formula	case	functional	remark	harmonic wavenumber [cm-1]
amorphous SiO$_2$ with 4.1 OH/nm²	band of the Si-O stretch of OH bonded to Si (mixed with the bend of OH bonded to Si; motion of the slab's own bonds; the higher in wavenumber of 2 such; one mode per cell) at the reacting site before the step O-H* + O-SiCl3* → (O)2SiCl2* + HCl (earlier: SiCl4 binds at O-H and loses Cl as HCl), 1.5 nm² surface cell	r2SCAN+rVV10	such values missed their lab check in r2SCAN+rVV10; one small patch, and a learned potential made the glass	1035